DFT results

| compound | system | method | remark | result |
|---|---|---|---|---|
| gas-phase reaction Si(OEt)4 + HF → SiF(OEt)3 + EtOH | - | transition-state theory on ωB97M(2)//PBE0-D3(BJ) | not checked against measurements; the barrier from the reactants' complex may be much higher | log10 of the pseudo-first-order rate constant in s⁻¹ at 100 Pa of co-reactant and 200 °C -3.6; log10 of the pseudo-first-order rate constant in s⁻¹ at 100 Pa of co-reactant and 300 °C -2.5; log10 of the pseudo-first-order rate constant in s⁻¹ at 100 Pa of co-reactant and 400 °C -1.8 |
| the gas-phase reaction WBr6 + H2O → WBr5(OH) + HBr | - | transition-state theory on r2SCAN-D4//PBE0-D3(BJ) | not checked against measurements; the barrier from the reactants' complex may be much higher | log10 of the pseudo-first-order rate constant in s⁻¹ at 100 Pa of co-reactant and 200 °C -4.6; log10 of the pseudo-first-order rate constant in s⁻¹ at 100 Pa of co-reactant and 300 °C -3.2; log10 of the pseudo-first-order rate constant in s⁻¹ at 100 Pa of co-reactant and 400 °C -2.3 |
| the gas-phase reaction ZrMe4 + NH3 → ZrMe3(NH2) + CH4 | - | transition-state theory on ωB97M-V//PBE0-D3(BJ) | not checked against measurements; the barrier from the reactants' complex may be much higher | log10 of the pseudo-first-order rate constant in s⁻¹ at 100 Pa of co-reactant and 200 °C -0.7; log10 of the pseudo-first-order rate constant in s⁻¹ at 100 Pa of co-reactant and 300 °C 0.0; log10 of the pseudo-first-order rate constant in s⁻¹ at 100 Pa of co-reactant and 400 °C 0.6 |
| gas-phase reaction Al(iPr-amd)3 + H2O → Al(OH)(iPr-amd)2 + HiPr-amd | iPr-amd: N,N'-diisopropylacetamidinato | transition-state theory on PBE0-D3(BJ) | not checked against measurements; the barrier from the reactants' complex may be much higher | log10 of the pseudo-first-order rate constant in s⁻¹ at 100 Pa of co-reactant and 200 °C -3.5; log10 of the pseudo-first-order rate constant in s⁻¹ at 100 Pa of co-reactant and 300 °C -2.6; log10 of the pseudo-first-order rate constant in s⁻¹ at 100 Pa of co-reactant and 400 °C -1.9 |
| gas-phase reaction Co(iPr-amd)2 + NH3 → Co(NH2)(iPr-amd) + HiPr-amd | iPr-amd: N,N'-diisopropylacetamidinato | transition-state theory on ωB97M-V//PBE0-D3(BJ) | not checked against measurements; the saddle lies below the separated products; the reactants first form a complex; the barrier from the reactants' complex may be much higher | log10 of the pseudo-first-order rate constant in s⁻¹ at 100 Pa of co-reactant and 200 °C -1.2; log10 of the pseudo-first-order rate constant in s⁻¹ at 100 Pa of co-reactant and 300 °C 0.9; log10 of the pseudo-first-order rate constant in s⁻¹ at 100 Pa of co-reactant and 400 °C 2.0 |
| gas-phase reaction MoOF3 + SiH4 → Mo(O)HF2 + SiH3F | - | transition-state theory on ωB97M(2)//PBE0-D3(BJ) | not checked against measurements | log10 of the pseudo-first-order rate constant in s⁻¹ at 100 Pa of co-reactant and 200 °C -0.2; log10 of the pseudo-first-order rate constant in s⁻¹ at 100 Pa of co-reactant and 300 °C 0.2; log10 of the pseudo-first-order rate constant in s⁻¹ at 100 Pa of co-reactant and 400 °C 0.5 |
| the gas-phase reaction Rh(Me-amd)3 + NH3 → Rh(NH2)(Me-amd)2 + HMe-amd | Me-amd: N,N'-dimethylacetamidinato | transition-state theory on r2SCAN-D4//PBE0-D3(BJ) | not checked against measurements; the saddle lies below the separated products; the reactants first form a complex; the barrier from the reactants' complex may be much higher | log10 of the pseudo-first-order rate constant in s⁻¹ at 100 Pa of co-reactant and 200 °C -3.8; log10 of the pseudo-first-order rate constant in s⁻¹ at 100 Pa of co-reactant and 300 °C -1.5; log10 of the pseudo-first-order rate constant in s⁻¹ at 100 Pa of co-reactant and 400 °C 0.1 |
| gas-phase reaction InMe2(OiPr) + HF → InMeF(OiPr) + CH4 | - | transition-state theory on ωB97M(2)//PBE0-D3(BJ) | not checked against measurements; the barrier from the reactants' complex may be much higher | log10 of the pseudo-first-order rate constant in s⁻¹ at 100 Pa of co-reactant and 200 °C -0.6; log10 of the pseudo-first-order rate constant in s⁻¹ at 100 Pa of co-reactant and 300 °C 0.0; log10 of the pseudo-first-order rate constant in s⁻¹ at 100 Pa of co-reactant and 400 °C 0.4 |
| the gas-phase reaction Pt(MeCp)Me3 + H2 → PtHMe3 + MeCpH | - | transition-state theory on r2SCAN-D4//PBE0-D3(BJ) | not checked against measurements; the saddle lies below the separated products; a species has a lower, rearranged form; oxidative addition wasn't searched | log10 of the pseudo-first-order rate constant in s⁻¹ at 100 Pa of co-reactant and 200 °C -10.9; log10 of the pseudo-first-order rate constant in s⁻¹ at 100 Pa of co-reactant and 300 °C -8.3; log10 of the pseudo-first-order rate constant in s⁻¹ at 100 Pa of co-reactant and 400 °C -6.5 |
| gas-phase reaction SiH(NMe2)3 + HF → SiF(NMe2)3 + H2 | - | transition-state theory on r2SCAN-D4//PBE0-D3(BJ) | not checked against measurements; the barrier from the reactants' complex may be much higher | log10 of the pseudo-first-order rate constant in s⁻¹ at 100 Pa of co-reactant and 200 °C -7.4; log10 of the pseudo-first-order rate constant in s⁻¹ at 100 Pa of co-reactant and 300 °C -5.7; log10 of the pseudo-first-order rate constant in s⁻¹ at 100 Pa of co-reactant and 400 °C -4.4 |
| the gas-phase reaction InMe3 + HF → InMe2F + CH4 | - | transition-state theory on ωB97M(2)//PBE0-D3(BJ) | not checked against measurements; the barrier from the reactants' complex may be much higher | log10 of the pseudo-first-order rate constant in s⁻¹ at 100 Pa of co-reactant and 200 °C 2.6; log10 of the pseudo-first-order rate constant in s⁻¹ at 100 Pa of co-reactant and 300 °C 2.7; log10 of the pseudo-first-order rate constant in s⁻¹ at 100 Pa of co-reactant and 400 °C 2.8 |
| the gas-phase reaction Sn(hmds)2 + HF → SnF(hmds) + SiMe3(NHSiMe3) | hmds: bis(trimethylsilyl)amido | transition-state theory on r2SCAN-D4//PBE0-D3(BJ) | not checked against measurements; the reactants first form a complex; the barrier from the reactants' complex may be much higher | log10 of the pseudo-first-order rate constant in s⁻¹ at 100 Pa of co-reactant and 300 °C 6.2; log10 of the pseudo-first-order rate constant in s⁻¹ at 100 Pa of co-reactant and 400 °C 5.6 |
| gas-phase reaction CoCl2(tmeda) + SiH4 → CoHCl(tmeda) + SiH3Cl | tmeda: tetramethylethylenediamine | transition-state theory on PBE0-D3(BJ) | not checked against measurements; oxidative addition wasn't searched | log10 of the pseudo-first-order rate constant in s⁻¹ at 100 Pa of co-reactant and 200 °C -9.2; log10 of the pseudo-first-order rate constant in s⁻¹ at 100 Pa of co-reactant and 300 °C -7.3; log10 of the pseudo-first-order rate constant in s⁻¹ at 100 Pa of co-reactant and 400 °C -5.9 |
| gas-phase reaction Ni(dmap)2 + H2 → NiH(dmap) + Hdmap | dmap: 1-dimethylamino-2-propoxo | transition-state theory on CCSD(T)//PBE0-D3(BJ) | not checked against measurements; the saddle lies below the separated products; a ground state's spin is unsure; the products need a change of spin; oxidative addition wasn't searched | log10 of the pseudo-first-order rate constant in s⁻¹ at 100 Pa of co-reactant and 200 °C -14.1; log10 of the pseudo-first-order rate constant in s⁻¹ at 100 Pa of co-reactant and 300 °C -10.9; log10 of the pseudo-first-order rate constant in s⁻¹ at 100 Pa of co-reactant and 400 °C -8.7 |
| gas-phase reaction Mo(EtCp)(CO)2(NO) + H2 → MoH(CO)2(NO) + EtCpH | - | transition-state theory on CCSD(T)//PBE0-D3(BJ) | not checked against measurements; the saddle lies below the separated products; oxidative addition wasn't searched | log10 of the pseudo-first-order rate constant in s⁻¹ at 100 Pa of co-reactant and 200 °C -24.7; log10 of the pseudo-first-order rate constant in s⁻¹ at 100 Pa of co-reactant and 300 °C -19.0; log10 of the pseudo-first-order rate constant in s⁻¹ at 100 Pa of co-reactant and 400 °C -15.6 |
| the gas-phase reaction BF3 + H2S → BF2(SH) + HF | - | transition-state theory on CCSD(T)//PBE0-D3(BJ) | not checked against measurements; the barrier from the reactants' complex may be much higher | log10 of the pseudo-first-order rate constant in s⁻¹ at 100 Pa of co-reactant and 200 °C -12.0; log10 of the pseudo-first-order rate constant in s⁻¹ at 100 Pa of co-reactant and 300 °C -9.4; log10 of the pseudo-first-order rate constant in s⁻¹ at 100 Pa of co-reactant and 400 °C -7.5 |
| gas-phase reaction Sb(NMe2)3 + HF → SbF(NMe2)2 + HNMe2 | - | transition-state theory on r2SCAN-D4//PBE0-D3(BJ) | not checked against measurements; the reactants first form a complex; the barrier from the reactants' complex may be much higher | log10 of the pseudo-first-order rate constant in s⁻¹ at 100 Pa of co-reactant and 400 °C 6.7 |
| the gas-phase reaction Zn(OEt)2 + HF → ZnF(OEt) + EtOH | - | transition-state theory on CCSD(T)//PBE0-D3(BJ) | not checked against measurements; the saddle lies below the separated products; the reactants first form a complex; the barrier from the reactants' complex may be much higher | log10 of the pseudo-first-order rate constant in s⁻¹ at 100 Pa of co-reactant and 300 °C 6.8; log10 of the pseudo-first-order rate constant in s⁻¹ at 100 Pa of co-reactant and 400 °C 6.1 |
| the gas-phase reaction AlH3 + H2O → AlH2(OH) + H2 | - | transition-state theory on ωB97M-V//PBE0-D3(BJ) | not checked against measurements; the reactants first form a complex; the barrier from the reactants' complex may be much higher | log10 of the pseudo-first-order rate constant in s⁻¹ at 100 Pa of co-reactant and 200 °C 5.7; log10 of the pseudo-first-order rate constant in s⁻¹ at 100 Pa of co-reactant and 300 °C 5.3; log10 of the pseudo-first-order rate constant in s⁻¹ at 100 Pa of co-reactant and 400 °C 5.1 |
| gas-phase reaction Sb(OEt)3 + NH3 → Sb(NH2)(OEt)2 + EtOH | - | transition-state theory on r2SCAN-D4//PBE0-D3(BJ) | not checked against measurements; the barrier from the reactants' complex may be much higher | log10 of the pseudo-first-order rate constant in s⁻¹ at 100 Pa of co-reactant and 200 °C -5.5; log10 of the pseudo-first-order rate constant in s⁻¹ at 100 Pa of co-reactant and 300 °C -4.3; log10 of the pseudo-first-order rate constant in s⁻¹ at 100 Pa of co-reactant and 400 °C -3.4 |
| gas-phase reaction W(OtBu)6 + NH3 → W(NH2)(OtBu)5 + tBuOH | - | transition-state theory on PBE0-D3(BJ) | not checked against measurements; the barrier from the reactants' complex may be much higher | log10 of the pseudo-first-order rate constant in s⁻¹ at 100 Pa of co-reactant and 200 °C -20.7; log10 of the pseudo-first-order rate constant in s⁻¹ at 100 Pa of co-reactant and 300 °C -16.9; log10 of the pseudo-first-order rate constant in s⁻¹ at 100 Pa of co-reactant and 400 °C -14.3 |
| gas-phase reaction GaMe2(OiPr) + HF → GaMeF(OiPr) + CH4 | - | transition-state theory on r2SCAN-D4//PBE0-D3(BJ) | not checked against measurements; the barrier from the reactants' complex may be much higher | log10 of the pseudo-first-order rate constant in s⁻¹ at 100 Pa of co-reactant and 200 °C 0.8; log10 of the pseudo-first-order rate constant in s⁻¹ at 100 Pa of co-reactant and 300 °C 1.1; log10 of the pseudo-first-order rate constant in s⁻¹ at 100 Pa of co-reactant and 400 °C 1.3 |
| the gas-phase reaction SiH2(NMe2)2 + NH3 → SiH(NH2)(NMe2)2 + H2 | - | transition-state theory on PBE0-D3(BJ) | not checked against measurements; the barrier from the reactants' complex may be much higher | log10 of the pseudo-first-order rate constant in s⁻¹ at 100 Pa of co-reactant and 200 °C -12.7; log10 of the pseudo-first-order rate constant in s⁻¹ at 100 Pa of co-reactant and 300 °C -10.1; log10 of the pseudo-first-order rate constant in s⁻¹ at 100 Pa of co-reactant and 400 °C -8.4 |
| gas-phase reaction MoOCl4 + SiH4 → Mo(O)HCl3 + SiH3Cl | - | transition-state theory on CCSD(T)//PBE0-D3(BJ) | not checked against measurements | log10 of the pseudo-first-order rate constant in s⁻¹ at 100 Pa of co-reactant and 200 °C -5.3; log10 of the pseudo-first-order rate constant in s⁻¹ at 100 Pa of co-reactant and 300 °C -3.8; log10 of the pseudo-first-order rate constant in s⁻¹ at 100 Pa of co-reactant and 400 °C -2.8 |